Simulation summary

RuZnO4 (P2/c)
functional: SevenNet-0 (machine-learned potential)
minimum optical phonon frequency ω_min at the Γ point (imaginary modes negative): 95.86 cm⁻¹

H2SSeY2 (No. 164)
functional: GGA-PBEsol
minimum optical phonon frequency ω_min at the Γ point (imaginary modes negative): 129.8 cm⁻¹

Fe2Ni7 (P-31m)
functional: EAM (force field)
minimum optical phonon frequency ω_min at the Γ point (imaginary modes negative): 144.4 cm⁻¹

Zr6Ti12O (R-3m)
functional: MACE-MPA-0 (machine-learned potential)
minimum optical phonon frequency ω_min at the Γ point (imaginary modes negative): 79.62 cm⁻¹

Au8Ag3Ga2 (Cmmm)
functional: GGA-PBEsol
minimum optical phonon frequency ω_min at the Γ point (imaginary modes negative): 39.30 cm⁻¹

Sc5SbSe4 (Immm)
functional: MACE-MPA-0 (machine-learned potential)
minimum optical phonon frequency ω_min at the Γ point (imaginary modes negative): 25.61 cm⁻¹

Au4CuPd3 (No. 12)
functional: EAM (force field)
minimum optical phonon frequency ω_min at the Γ point (imaginary modes negative): 60.34 cm⁻¹

Al2MnO8W (No. 65)
functional: PET-OMat-S (machine-learned potential)
minimum optical phonon frequency ω_min at the Γ point (imaginary modes negative): 135.9 cm⁻¹

CoGe2Ir (No. 123)
functional: PET-OMat-S (machine-learned potential)
minimum optical phonon frequency ω_min at the Γ point (imaginary modes negative): 51.93 cm⁻¹

Se4SnY5 (No. 87)
functional: GGA-PBEsol
minimum optical phonon frequency ω_min at the Γ point (imaginary modes negative): 68.24 cm⁻¹

ScAg2InO4 (P-3m1)
functional: MACE-MPA-0 (machine-learned potential)
minimum optical phonon frequency ω_min at the Γ point (imaginary modes negative): 34.01 cm⁻¹

SrPt2In3 (Cmcm)
functional: GGA-PBEsol
minimum optical phonon frequency ω_min at the Γ point (imaginary modes negative): 39.91 cm⁻¹

Cu3O6Sr2Y (No. 123)
functional: MACE-MPA-0 (machine-learned potential)
minimum optical phonon frequency ω_min at the Γ point (imaginary modes negative): 49.29 cm⁻¹

La3CoGa3Sn2 (P-62m)
functional: GGA-PBEsol
minimum optical phonon frequency ω_min at the Γ point (imaginary modes negative): 74.19 cm⁻¹

Ni8Ru (No. 139)
functional: PET-OMat-S (machine-learned potential)
minimum optical phonon frequency ω_min at the Γ point (imaginary modes negative): 164.3 cm⁻¹

AuCu4Sc5 (No. 123)
functional: GGA-PBEsol
minimum optical phonon frequency ω_min at the Γ point (imaginary modes negative): 53.02 cm⁻¹

Al5P2As2Sb (R3m)
functional: GGA-PBEsol
minimum optical phonon frequency ω_min at the Γ point (imaginary modes negative): 43.61 cm⁻¹

In5Pd6Zn (No. 12)
functional: GGA-PBEsol
remark: doubtful: it relaxed to a cell whose proportions differ from the given one's by over 8%
minimum optical phonon frequency ω_min at the Γ point (imaginary modes negative): 34.79 cm⁻¹

In3P2As (Cc)
functional: MACE-MPA-0 (machine-learned potential)
minimum optical phonon frequency ω_min at the Γ point (imaginary modes negative): 54.74 cm⁻¹

HI2K (No. 140)
functional: PET-OMat-S (machine-learned potential)
minimum optical phonon frequency ω_min at the Γ point (imaginary modes negative): 32.89 cm⁻¹

AlFeMnV (No. 216)
functional: GGA-PBEsol
minimum optical phonon frequency ω_min at the Γ point (imaginary modes negative): 236.1 cm⁻¹

LaNi2ScSi2 (No. 164)
functional: GGA-PBEsol
minimum optical phonon frequency ω_min at the Γ point (imaginary modes negative): 104.1 cm⁻¹

CuPd3 (No. 194)
functional: EAM (force field)
minimum optical phonon frequency ω_min at the Γ point (imaginary modes negative): 75.35 cm⁻¹

KNa2P (Pmmn)
functional: GGA-PBEsol
minimum optical phonon frequency ω_min at the Γ point (imaginary modes negative): 48.21 cm⁻¹

Ag3BiCd2O6 (No. 12)
functional: GGA-PBEsol
minimum optical phonon frequency ω_min at the Γ point (imaginary modes negative): 31.53 cm⁻¹

Cu4ScY5 (No. 123)
functional: GGA-PBEsol
minimum optical phonon frequency ω_min at the Γ point (imaginary modes negative): 44.38 cm⁻¹

TaRu3Si2 (P4/mmm)
functional: PET-OMat-S (machine-learned potential)
minimum optical phonon frequency ω_min at the Γ point (imaginary modes negative): 48.88 cm⁻¹

Ni3Pt4W2 (No. 12)
functional: PET-OMat-S (machine-learned potential)
minimum optical phonon frequency ω_min at the Γ point (imaginary modes negative): 74.86 cm⁻¹

Fe3Ni2Pt (No. 65)
functional: EAM (force field)
minimum optical phonon frequency ω_min at the Γ point (imaginary modes negative): 124.8 cm⁻¹

Ti4AuGaC2 (P-6m2)
functional: GGA-PBEsol
minimum optical phonon frequency ω_min at the Γ point (imaginary modes negative): 56.88 cm⁻¹

WMo2S4Te2 (Cm)
functional: PET-OMat-S+D3(BJ) (machine-learned potential)
minimum optical phonon frequency ω_min at the Γ point (imaginary modes negative): 101.3 cm⁻¹

Au2In2Sn (No. 11)
functional: PET-OMAD-S (machine-learned potential)
minimum optical phonon frequency ω_min at the Γ point (imaginary modes negative): 29.42 cm⁻¹